am-InGaZnO4, O atom (neighbours Ga at 1.80 Å (which has 4 O), Zn at 1.86 Å (4 O), Zn at 1.94 Å (4 O); 2.52 Å from the defect) at an O vacancy (charge +2; the missing O was bonded to 1 In, 1 Ga and 1 Zn; nearest metals In at 1.7 Å, Zn at 2.1 Å, Zn at 3.0 Å, Ga at 3.1 Å and Ga at 3.4 Å), 1 eV smearing, energy calibration from the experimental ZnO peak position; r²SCAN with half a core hole (remark: not checked against measurements; a learned potential made the glass; includes a lasting rearrangement of the glass); peak cross-section of the O K-edge absorption (1st of 2 peaks) 1.51 Mb; peak cross-section of the O K-edge absorption (2nd of 2 peaks) 0.63 Mb